rev-vdW-DF2 run on breakdown of CNH already adsorbed on molybdenum (111) into NH* and adsorbed C finished: dTS(C-N), breaking bond = 1.95 Å, rigid-slab imaginary frequency at the first-order saddle point, given as a positive number = 414 1/cm, net adsorbate charge at the transition state from Bader analysis = -1.70 e, ZPE correction to the forward barrier = -0.06 eV
HSE06 on r2SCAN geometries run on amorphous InGaZnO4 (cooled at 270 K/ps), O atom (bonded to 1 In, 1 Ga and 2 Zn at 1.93 to 2.19 Å), defect-free, quenched sample 1 (remark: such values missed their lab check; a learned potential made the glass) finished: ¹⁷O C_Q = 1.37 MHz
r2SCAN + a wind-force scattering model run on cubic Cu (Fm-3m), jump of one solute Ta atom into a neighboring Cu vacancy, 2.53 Å jump with fractional vector 0, 0.5, 0.5 (remark: this method missed its lab check; may depend on the cell's size) finished: electron-wind coefficient K = Z*_wind ρ for current along the jump (negative for a push along the electron flow) = -574 uOhm cm
CCSD(T)//ωB97X-D3(BJ) run on reaction C2F5Cl(g) + e⁻ → CF2ClCF2(g) + F⁻(g), parent molecule: chloropentafluoroethane (remark: not checked against measurements) finished: thermodynamic threshold energy at 0 K = 1.98 eV